Compound  Symmetry  System  Functional  Result
LaYRh₆Al₄  P6/mmm, No. 191  -  PET-OMat-S (machine-learned potential)  isotropic shear modulus μ (Hill approximation) 70.53 GPa; Young's modulus (Voigt–Reuss–Hill average) 180.5 GPa; elastic stiffness constant C11 226.4 GPa; elastic stiffness constant C12 68.30 GPa; elastic stiffness constant C13 100.9 GPa; elastic stiffness constant C33 238.7 GPa
CoNi3Ge2Si2  Pm  -  PET-OMat-S (machine-learned potential)  isotropic shear modulus μ (Hill approximation) 63.50 GPa; Young's modulus (Voigt–Reuss–Hill average) 167.7 GPa
ZrTa₇C₈  I4/mmm, No. 139  -  MACE-MPA-0 (machine-learned potential)  isotropic shear modulus μ (Hill approximation) 219.3 GPa; Young's modulus (Voigt–Reuss–Hill average) 548.8 GPa; elastic stiffness constant C11 727.3 GPa; elastic stiffness constant C12 187.7 GPa; elastic stiffness constant C13 188.8 GPa; elastic stiffness constant C33 727.6 GPa
GaAlPSb  Pmm2, No. 25  on the lattice of GaAlAsSb  DFT (PBE)  isotropic shear modulus μ (Hill approximation) 34.27 GPa; Young's modulus (Voigt–Reuss–Hill average) 81.68 GPa
PbSnGe₂  P3m1, No. 156  -  PET-OMat-S (machine-learned potential)  isotropic shear modulus μ (Hill approximation) 22.62 GPa; Young's modulus (Voigt–Reuss–Hill average) 57.22 GPa; elastic stiffness constant C11 74.99 GPa; elastic stiffness constant C12 24.23 GPa; elastic stiffness constant C13 21.83 GPa; elastic stiffness constant C33 78.81 GPa
LaFeS3  Pm-3m  -  SevenNet-l3i5 (machine-learned potential)  isotropic shear modulus μ (Hill approximation) 27.46 GPa; Young's modulus (Voigt–Reuss–Hill average) 75.80 GPa; elastic stiffness constant C11 167.9 GPa; elastic stiffness constant C12 74.45 GPa; elastic stiffness constant C44 18.95 GPa; Poisson's ratio (Hill) 0.380
HfZrB₂  P4/mmm, No. 123  -  SevenNet-0 (machine-learned potential)  isotropic shear modulus μ (Hill approximation) 79.37 GPa; Young's modulus (Voigt–Reuss–Hill average) 203.8 GPa; elastic stiffness constant C11 258.1 GPa; elastic stiffness constant C12 161.8 GPa; elastic stiffness constant C13 54.36 GPa; elastic stiffness constant C33 359.3 GPa
SiGe  Pmma, No. 51  -  DFT (PBE)  isotropic shear modulus μ (Hill approximation) 54.44 GPa; Young's modulus (Voigt–Reuss–Hill average) 131.3 GPa; Poisson's ratio (Hill) 0.206; estimated Vickers hardness (empirical correlation) 8.221 GPa; longitudinal sound velocity v_l (polycrystalline) 6.234 km s⁻¹